Simulation summary

formula  symmetry  system  theory  remark  substitution energy [eV]
Sn3Te2S2  P-1  Se substituting for Te, 1 in 10  HSE06 hybrid DFT  doubtful: it includes the strain energy of another functional's geometry  -0.19
PtPd3Ga4  R3  In substituting for Ga (next to 6 Ga, 6 Pd and 1 Pt), 1 in 16  DFT (PBEsol)  -  0.58
Hf$_3$Ge$_2$  P4/mbm  Na substituting for Hf (4-fold site), 1 out of 18  rev-vdW-DF2  doubtful: it includes the strain energy of another functional's geometry  2.19
Cu$_2$Al$_3$  P$\bar{3}$m1  Ir substituting for Al (11-fold site), 1 out of 18  DFT (PBEsol)  doubtful  -1.36
HgP$_2$  Cm  Te substituting for P (site 2 of 2), 1 out of 24  HSE06+D3(BJ)  -  1.22
Ti$_4$C$_2$SbP  P$\bar{6}$m2  Sn substituting for Sb, 1 out of 4  MACE-MPA-0 (machine-learned potential)  -  -0.14
LaAuGa2  R-3m  In substituting for Ga, 1 in 16  r2SCAN meta-GGA  -  0.36
ordered Cd$_{0.5}$Zn$_{0.5}$S$_{0.75}$Se$_{0.25}$  Fmm2  Te substituting for S (site 2 of 2), 1 out of 12  TM  doubtful: it includes the strain energy of another functional's geometry  0.97
VCo$_2$Si$_3$  R3m  Pt substituting for Co (next to 7 Si and 1 V), 1 out of 8  DFT-LDA  doubtful: it includes the strain energy of another functional's geometry  -0.16
Zn$_2$VO$_4$  Imma  Au substituting for Zn (4-fold site), 1 out of 8  HSE06 hybrid DFT  -  5.19
thortveitite (Sc2Si2O7)  C2/m  Er substituting for Sc, 1 in 8  r2SCAN meta-GGA  doubtful: it includes the strain energy of another functional's geometry  -0.83
epsilon-Ni$_3$N  -  Al substituting for Ni, 1 out of 18  HSE06 hybrid DFT  doubtful: it includes the strain energy of another functional's geometry  -1.30
Ta$_2$Mo$_9$  P$\bar{1}$  Hf substituting for Ta, 1 out of 6  r2SCAN+D3(BJ)-ATM+SOC  doubtful: it includes the strain energy of another functional's geometry  0.19
Sc$_4$RhCo$_2$Zn  R$\bar{3}$m  Ir substituting for Rh, 1 out of 4  SevenNet-l3i5 (machine-learned potential)  -  -0.22
Nb$_5$WC$_2$N$_4$  P3m1  B substituting for N (site 4 of 4), 1 out of 16  HSE06 hybrid DFT  -  3.67
ordered Ga$_{1.5}$Al$_{1.5}$BP$_4$  R3m  N substituting for P (site 1 of 8), 1 out of 24  r2SCAN meta-GGA  doubtful  -0.04